Calculated properties

Formula, Space group, System, Method, Remark, Conduction-band effective mass [m_0]
Ag3PSe4, Pmn21, +1.5% biaxial strain in the (001) plane, r2SCAN, -, 0.18
carbon disulfide, "P42/mnm, #136", P = 1.5 GPa, HSE06, -, 0.84
Li3CrH6, C2/m, -, LDA, doubtful, 1.39
CdAgAsS4, "I-4, #82", -, r2SCAN, -, 0.33
Sc2Si4O11, P-1, at 1.5 GPa, rev-vdW-DF2, -, 1.24
Fe2Al2BaO7, "P63/m, #176", P = 4.5 GPa, TASK, -, 4.34
Cu3CoC6N6, "P-31m, #162", using the CoAg3C6N6 cell parameters, LDA, -, 2.31
MgPb3TeS2Se, P1, at 1 GPa, r2SCAN, -, 0.27